vertical PtSeS/In2Se3-tet heterostructure of monolayers | r2SCAN+rVV10 with HSE06 band edges (remark: this method failed a lab check: barrier for holes) | ΔE_v (In₂Se₃-tet relative to PtSeS) 1.165 eV